According to GGA-PBEsol, RuIrSi4 [R-3m] has a DOS near E_F (about ±0.2 eV) of 0.397 states/eV per atom.
At the GGA-PBE level, B2 AuCd [Pm-3m] (+0.8% biaxial strain in the (001) plane) shows a DOS near E_F (about ±0.2 eV) of 0.253 states/eV per atom, an avg. Fermi velocity v_F of 14.97 10⁵ m/s, a total energy per atom referenced to zero strain of 0.564 meV per atom and an average in-plane stress (tensile positive) of 0.360 GPa.
At the GGA-PBEsol level, Fe₄CoNi intermetallic [Pm] shows a DOS near E_F (about ±0.2 eV) of 0.929 states/eV per atom, a spin polarization near the Fermi level of -34.42 % and a maximum local spin moment of 2.522 μ_B.
At the PBE+rVV10L level, AlAsS₄ [Cmmm] shows a DOS near E_F (about ±0.2 eV) of 0.473 states/eV per atom.
According to PBE+D3(BJ), 3R-niobium disulfide has a DOS near E_F (about ±0.2 eV) of 0.859 states/eV per atom, an avg. Fermi velocity v_F of 2.487 10⁵ m/s, a Drude ħω_p (rms average over x, y and z) of 3.155 eV, an ab-plane unscreened plasma frequency of 3.642 eV, a bare c-axis plasma frequency ω_p,c of 1.828 eV and a ⟨ρλ⟩ (orientational average) of 14.66 10⁻¹⁶ Ω m².
At the WC level, ordered Sn₀.₅Ge₀.₅ [Pmna] shows a DOS near E_F (about ±0.2 eV) of 0.106 states/eV per atom.
At the rSCAN level, rutile ruthenium dioxide (at 3 GPa) shows a DOS near E_F (about ±0.2 eV) of 0.496 states/eV per atom.
At the GGA-PBE level, the strontium tantalum tin oxide Sr₂TaSnO₆ [P4/mmm] shows a DOS near E_F (about ±0.2 eV) of 0.067 states/eV per atom.